{"compound": "chalcopyrite lithium aluminum ditelluride", "method": "r2SCAN with spin-orbit coupling", "r²SCAN spin-splitting energy ΔE at the CBM [meV]": 0.000, "CBM Rashba splitting parameter calculated with r²SCAN [eV Å]": 0.00, "valence-band-edge valley splitting calculated with r²SCAN [meV]": 0.000}
{"compound": "chalcopyrite CGSe", "method": "r2SCAN with spin-orbit coupling", "r²SCAN spin-splitting energy ΔE at the CBM [meV]": 0.000, "CBM Rashba splitting parameter calculated with r²SCAN [eV Å]": 0.10, "single-axis share of the spin texture at the conduction band minimum in r²SCAN [%]": 50, "overall single-axis fraction of the CBM spin texture (r2SCAN) [%]": 50, "valence-band-edge valley splitting calculated with r²SCAN [meV]": 0.000}
{"compound": "tetragonal MgZnGeSe4", "space_group": "I-4", "method": "r2SCAN with spin-orbit coupling", "r²SCAN spin-splitting energy ΔE at the CBM [meV]": 0.000, "CBM Rashba splitting parameter calculated with r²SCAN [eV Å]": 0.05, "valence-band-edge valley splitting calculated with r²SCAN [meV]": 0.000}